Calculated properties

Crystal, Symmetry, Method, Result
Cd3Hg2S3Te2, I-4m2, Stillinger-Weber (force field), lowest optical phonon at the zone centre (negative if imaginary) 41.46 cm⁻¹
Fe2Si, P-62m, mBEEF, net moment 1.41 μB/atom